Lu2ZrN2 (space group R-3m, rhombohedral)
functional: rVV10
remark: without LO-TO splitting
top zone-centre optical mode: 454 1/cm

Cu5AuGa2 (space group I4/mmm, tetragonal)
functional: PBEsol
formation energy: -0.09 eV per atom

Hf2MoPd (space group P4/mmm)
functional: HSE06
DOS within ~0.2 eV of EF: 0.519 states/eV per atom
average electron speed at the Fermi level: 5.212 10⁵ m/s

Si2S3O (space group C2, monoclinic)
functional: PBEsol
Tr(κL)/3 at 300 K: 11.16 W/m-K
mean phonon thermal conductivity κph at 300 K, excluding phonon-isotope scattering: 11.29 W/m-K